Task: estimate the DFT (PBE) result for Cs₄PBr (R-3m, No. 166).
Answer: lowest optical phonon at the zone centre (negative if imaginary) 29.65 cm⁻¹

Q: What does PET-OMat-S (machine-learned potential) give for Ti₄CrFe₂Ni (R3m, No. 160)?
A: The lowest optical phonon at the zone centre (negative if imaginary) is 156.5 cm⁻¹.